First-principles data

Within r2SCAN+rVV10, harmonic, K3ScTe3 (C2/m, No. 12) is found to have a softest optical mode frequency at the Γ point (r2SCAN, negative for an unstable mode) of 30 1/cm, a r2SCAN frequency of the highest-lying Γ phonon before the LO-TO correction of 283 1/cm, a DFT (r2SCAN) frequency of the lowest-lying period-doubling lattice mode (imaginary taken as negative) of 12 1/cm, a largest-magnitude imaginary frequency in the r2SCAN phonon spectrum (shown as negative, 0 if none) of 0 1/cm, a maximum phonon wavenumber at the r2SCAN level of 290 1/cm and an avg. phonon freq. (DFT, r2SCAN) of 106 1/cm.

CsCdAs (P4/nmm, No. 129) was studied in r2SCAN+rVV10, harmonic, where its softest optical mode frequency at the Γ point (r2SCAN, negative for an unstable mode) equals 55 1/cm, its r2SCAN frequency of the highest-lying Γ phonon before the LO-TO correction equals 171 1/cm, its DFT (r2SCAN) frequency of the lowest-lying period-doubling lattice mode (imaginary taken as negative) equals 20 1/cm, its largest-magnitude imaginary frequency in the r2SCAN phonon spectrum (shown as negative, 0 if none) equals 0 1/cm, its maximum phonon wavenumber at the r2SCAN level equals 183 1/cm and its avg. phonon freq. (DFT, r2SCAN) equals 94 1/cm.

Mg2Zr3N5 (I4/mmm, No. 139) was studied in r2SCAN, harmonic, where its softest optical mode frequency at the Γ point (r2SCAN, negative for an unstable mode) equals 120 1/cm, its r2SCAN frequency of the highest-lying Γ phonon before the LO-TO correction equals 671 1/cm, its DFT (r2SCAN) frequency of the lowest-lying period-doubling lattice mode (imaginary taken as negative) equals 73 1/cm, its largest-magnitude imaginary frequency in the r2SCAN phonon spectrum (shown as negative, 0 if none) equals 0 1/cm, its maximum phonon wavenumber at the r2SCAN level equals 690 1/cm and its avg. phonon freq. (DFT, r2SCAN) equals 361 1/cm.

Within r2SCAN, harmonic, Be4ThN4 (Cmmm, No. 65) is found to have a softest optical mode frequency at the Γ point (r2SCAN, negative for an unstable mode) of 53 1/cm, a r2SCAN frequency of the highest-lying Γ phonon before the LO-TO correction of 1014 1/cm, a DFT (r2SCAN) frequency of the lowest-lying period-doubling lattice mode (imaginary taken as negative) of 13 1/cm, a largest-magnitude imaginary frequency in the r2SCAN phonon spectrum (shown as negative, 0 if none) of 0 1/cm, a maximum phonon wavenumber at the r2SCAN level of 1029 1/cm and an avg. phonon freq. (DFT, r2SCAN) of 562 1/cm.